DFT results

HfPt8 (I4/mmm) was studied in BEEF-vdW, where its heat of formation equals -0.52 eV per atom.
Within N12, Ca2CoTeO6 (P21/c) (spins ferromagnetic) (remark: doubtful: it includes the strain energy of another functional's geometry) is found to have a heat of formation of -1.85 eV per atom.
Within DFT-PBEsol, Al2Fe5V (R-3m, no. 166) (remark: doubtful) is found to have a heat of formation of -0.32 eV per atom.
AuTa2 (I4/mmm, no. 139) was studied in RPA@r2SCAN, where its heat of formation equals -0.07 eV per atom.
Within mBEEF, C4H6N6S3 (C2/c, no. 15) (remark: doubtful: it includes the strain energy of another functional's geometry) is found to have a heat of formation of 0.03 eV per atom.
Experiment gives Na2O (α, cubic) a formation enthalpy of -418 kJ/mol (298 K). Na2O (R-3m) was studied in DFT-PBEsol, where its heat of formation equals -1.13 eV per atom.
Within DFT-HSE06, Ag4RbFr3 (Pmmm, no. 47) is found to have a heat of formation of 0.15 eV per atom.
Within PET-MAD-S 1.6 (machine-learned potential), BiAc2Li4K2Sb3 (Cm, no. 8) is found to have a heat of formation of -0.92 eV per atom.